Computed values

crystal	space group	method	result
Sr2Ca4N3Cl3	P-3m1	the study of doping limits (r2SCAN, against HSE06's band edges)	n-type doping limit below the conduction-band bottom 0.01 eV; p-type doping limit above the valence-band top 0.87 eV
Sn4TeS3	Pm	the study of doping limits (r2SCAN+rVV10, against HSE06's band edges)	n-type doping limit below the conduction-band bottom 0.36 eV
Li2ZrN2	P-3m1	the study of doping limits (r2SCAN, against HSE06's band edges)	n-type doping limit below the conduction-band bottom 0.005 eV
CuPt-ordered In₀.₅Ga₀.₅P	R3m, no. 160	the study of doping limits (r2SCAN, against HSE06's band edges)	n-type doping limit below the conduction-band bottom -0.53 eV; p-type doping limit above the valence-band top -0.48 eV
HgCd₂S₃	Cc, no. 9	the study of doping limits (r2SCAN+rVV10, against HSE06's band edges)	n-type doping limit below the conduction-band bottom -0.50 eV; p-type doping limit above the valence-band top 0.18 eV; lower doping limit -0.50 eV
PdV2O6	C2/c	the study of doping limits (r2SCAN, against HSE06's band edges)	n-type doping limit below the conduction-band bottom -0.22 eV; p-type doping limit above the valence-band top 0.31 eV; lower doping limit -0.22 eV
Mg₂SnGeN₄	Pmn2₁, no. 31	the study of doping limits (r2SCAN, against HSE06's band edges)	n-type doping limit below the conduction-band bottom -0.08 eV; p-type doping limit above the valence-band top 1.14 eV; higher doping limit 1.14 eV
Mg₂ZnTe₃	Cc, no. 9	the study of doping limits (r2SCAN, against HSE06's band edges)	n-type doping limit below the conduction-band bottom 0.36 eV; p-type doping limit above the valence-band top 0.02 eV; higher doping limit 0.36 eV
Cu₂GaAlSe₄	I4̄, no. 82	the study of doping limits (r2SCAN+rVV10, against HSE06's band edges)	n-type doping limit below the conduction-band bottom 0.85 eV; p-type doping limit above the valence-band top -0.29 eV; lower doping limit -0.29 eV
Ca₂BiO₂(AsO₄)	Cmc2₁, no. 36	the study of doping limits (r2SCAN, against HSE06's band edges)	n-type doping limit below the conduction-band bottom 1.13 eV; p-type doping limit above the valence-band top 0.74 eV
MgSc₂O₄	Fd3̄m, no. 227	the study of doping limits (r2SCAN, against HSE06's band edges)	n-type doping limit below the conduction-band bottom 0.58 eV; p-type doping limit above the valence-band top 2.00 eV
Cs₂ZrO₃	Cmcm, no. 63	the study of doping limits (r2SCAN, against HSE06's band edges)	n-type doping limit below the conduction-band bottom 0.80 eV